Calculated properties

Calculations on gaseous MnCl(CO)4⁻ (doublet, anion of: tetracarbonylchloromanganese) with ωB97X-D3(BJ) yield a manganese–chlorine distance of 2.351 Å, a minimum center–ligand bond length r(Mn–C) of 1.791 Å, a largest Mn–C separation between centre and ligand of 1.845 Å, a smallest carbon–manganese–carbon angle of 91 deg, a ∠(C–Mn–C)_max of 175 deg and a C-Mn-Cl bond angle (min.) of 88 deg.